First-principles data

## orthorhombic TiCuSi in No. 62, (210) slab
RPBE results
remark: on (210), N next to Ti, H to Cu, Si and Ti
energy of NH3's fragments side by side in RPBE: -0.31 eV

## rhombohedral V5Ga2C3 in No. 166, (01-12) slab
RPBE results
remark: on (01−12), N next to V, H to Ga and V
energy of NH3's fragments side by side in RPBE: -0.31 eV

## orthorhombic Ni2Ge in No. 62, (100) slab
RPBE results
remark: on (100), N next to Ge and Ni, H to Ni
energy of NH3's fragments side by side in RPBE: 0.38 eV

## rhombohedral CaNbN2 in No. 166, (10-14) slab
RPBE results
remark: on (10−14), N next to Ca, H to N
energy of NH3's fragments side by side in RPBE: -0.46 eV

## Hf3ZrC4 in Pm-3m, (100) surface
RPBE results
remark: on the HfC side of (100), N next to Hf, H to C
energy of NH3's fragments side by side in RPBE: -0.05 eV

## cubic Na15Ge4 in No. 220, (110) slab
RPBE results
remark: on the first side of (110), N next to Na, H to Ge
energy of NH3's fragments side by side in RPBE: -0.24 eV